DFT results

Au2B (space group Pnnm) / vdW-DF-cx / formation energy per atom: 0.5 eV/atom
HfCu₂ (space group P6/mmm, #191) / optB86b-vdW / formation energy per atom: -0.2 eV/atom
Ni₂Sn (space group P4/nmm, #129) / HSE06 (remark: doubtful: it includes the strain energy of another functional's geometry) / formation energy per atom: -0.1 eV/atom
Hf₂N₂O (space group C2/m, #12) / HSE06 / formation energy per atom: -2.2 eV/atom
YCo₂P₂ (space group I4/mmm, #139) / r²SCAN / formation energy per atom: -1.1 eV/atom
C₃BrN (space group P2₁/m, #11) / vdW-DF3-opt1 (remark: doubtful: it relaxed to a cell whose proportions differ from the given one's by over 8%) / formation energy per atom: 0.7 eV/atom
Rh₃In (space group I4/mmm, #139) / rev-vdW-DF2 / formation energy per atom: -0.1 eV/atom
MgSc₂Hf (space group P4/mmm, #123) / HSE06 / formation energy per atom: 0.0 eV/atom